DFT results

the reaction CH3CH(CH3)N* → CH3CH(CH2)N* + H* on Co/Si-terminated CoSi2(110); harmonic transition-state theory on RPBE//rev-vdW-DF2; log₁₀ of the forward rate constant kf (s⁻¹) at 200 °C -0.4; log₁₀ of the forward rate constant kf (s⁻¹) at 300 °C 1.8; log₁₀ of the forward rate constant kf (s⁻¹) at 400 °C 3.4; log10(k_rev/s⁻¹) at 300 °C, per site at unit coverages 7.9
the reaction Al(CH3)F2* → Al(CH3)F* + F* on Al-terminated NiAl(100); harmonic transition-state theory on rev-vdW-DF2 (remark: this method missed its lab check on barriers); log₁₀ of the forward rate constant kf (s⁻¹) at 200 °C 8.7; log₁₀ of the forward rate constant kf (s⁻¹) at 300 °C 9.4; log₁₀ of the forward rate constant kf (s⁻¹) at 400 °C 10.0; log10(k_rev/s⁻¹) at 300 °C, per site at unit coverages 9.7; log₁₀ of the surface reaction probability per collision from the gas phase at 300 °C 0.0